At the r2SCAN meta-GGA level, intermetallic Ni$_{2}$Ir (Cmcm) shows a volume of 12.1 Å³ per atom. At the r²SCAN+rVV10 level, Na$_{3}$Pr$_{2}$TbTe$_{6}$ (sodium praseodymium terbium telluride) (C2/m) shows a hole mass (along a) of 0.49 m_e, a hole mass (along b) of 0.49 m_e and a hole mass (normal to the ab plane) of 1.4 m_e. According to r2SCAN meta-GGA, La$_{3}$Ir$_{2}$Cu$_{2}$Si$_{4}$ (lanthanum iridium copper silicide) (Immm) has a field gradient Vzz (Cu) of 7.06 ×10²¹ V/m², a field gradient's asymmetry (Cu) of 0.28, a quadrupole coupling size (Cu) of 37.6 MHz and a highest NQR line (Cu) of 19.0 MHz. At the r²SCAN+rVV10 level, NiPtBi (P-3m1) shows a log moment slope with log volume of 0.85 and a hydrostatic bulk modulus of 62.1 GPa.